Simulation summary

cubic HfIrSn (space group F$\bar{4}$3m) was studied in DFT (LDA) (remark: without LO-TO splitting), where its highest zone-center phonon frequency equals 170 cm-1.

hexagonal AgAuCs$_2$Te$_2$ (space group P$\bar{6}$m2) (uniaxially strained by +1% along [0001]) was studied in DFT-r2SCAN (remark: without LO-TO splitting), where its highest zone-center phonon frequency equals 135 cm-1.